Calculated properties

[HSE06] hafnium titanate (HfTiO₄) [P2₁], Nb_Ti, 25% Nb substitution: calculated widest gap near the Fermi level = 3.293 eV, calculated gap between filled and empty levels = 0.687 eV, net spin moment of the cell = 1 μB, largest spin moment on one atom = 0.612 μB; vs lab value: HfTiO4 (orthorhombic, Pbcn): optical gap = 3.42 eV (nanostructure, nanocrystalline sputtered film, allowed indirect transition, optical transmission)
[PBE+D3(BJ)] claudetite (arsenious oxide): mean distance from As to its 3 nearest neighbours = 1.840 Å
[r2SCAN] SnTiBa₂O₆ [Amm2], F_O (next to 1 Sn and 1 Ti), 16.7% F substitution: lattice constant a = 8.458 Å, lattice constant b = 5.814 Å, lattice constant c = 5.814 Å, mean distance from the doped site to its 2 nearest neighbours = 2.238 Å, change in volume per atom = 4.850 %
[r2SCAN] SnSi3 [P2/m], (100) surface, 11.4 Å film, hydrogen-capped: distance between the film's outermost nuclei other than H = 10.48 Å, shortest distance between two atoms other than H = 2.321 Å
[PBEsol] CuPt-ordered GaAlAs₂ [R3m], (112̄0) facet, 8.0 Å thick layer: ionization energy = 5.21 eV
[HSE06] ZrTiO4 [P21], (001) surface, 10.3 Å film: ionization energy = 5.25 eV
[rev-vdW-DF2] ZrHf₅N₆ [C2/m], (100) facet, 6.8 Å thick layer (remark: doubtful: it includes the strain energy of another functional's geometry): surface energy = 1.91 J/m2
[HSE06] Ga3Al2Sb5 [Imm2], (100) surface, 6.5 Å film: ionization energy = 5.14 eV
[PBE] Sr2HfRuO6 [I4/m], Cl substituting for O (6-fold site), 16.7% Cl: lattice constant a = 5.696 Å, lattice constant c = 9.588 Å, mean distance from the doped site to its 2 nearest neighbours = 2.668 Å, change in volume per atom = 18.34 %
[GW (G0W0@PBE)] B₄PN₃ [P4̄3m]: calculated band gap = 2.90 eV
[LDA] Mo4S3Te5 [Pm], neutral Mo interstitial, 24-atom cell, from the pure elements (remark: doubtful: it includes the strain energy of another functional's geometry): formation energy = 3.36 eV
[r2SCAN] akimotoite (magnesium metasilicate), (101̄1) facet, 8.0 Å thick layer: electron affinity = 1.98 eV
[rev-vdW-DF2] Ta₃Hf₂ [C2/m]: volume = 19.5 Å³/atom
[LDA] Al₃Y₂As₂ [C2/m], (001) facet, 7.0 Å thick layer: density of states within about 0.2 eV of the Fermi level = 0.346 states/eV per atom
[PBEsol] AlZnMn₂ [P4/mmm], (110) facet, 5.7 Å thick layer: mean distance to the nearest neighbour = 2.559 Å, distance between the film's outermost nuclei = 4.052 Å, shortest distance between two atoms = 2.535 Å
[PET-OMat-S (machine-learned potential)] CoPt₃Si₄ [Cm]: elastic Debye temperature = 362.7 K
[PET-OMat-S (machine-learned potential)] FePd [R-3m], (11-20) surface, 5.4 Å film: surface energy = 1.73 J/m2
[PBEsol] MoPAs [Cm]: density of states within about 0.4 eV of the Fermi level = 0.328 states/eV per atom
[PBE] BiNaO₂ [C2/c], (001) facet, 9.6 Å thick layer: ionization energy = 4.54 eV
[PBE] Ge₂STe [Cm], (010) facet, 8.1 Å thick layer: electron affinity = 4.00 eV
[PBE+D3(BJ)] SnGeS₂Te₂, sheet (remark: doubtful): work function = 5.00 eV
[WC] VTiO₄ [Cmcm]: calculated band gap = 0.00 eV
[revPBE] Mn [P4132]: density of states within about 0.4 eV of the Fermi level = 1.393 states/eV per atom
[HSE03] ZrSnS4 [P2/m]: calculated band gap = 0.26 eV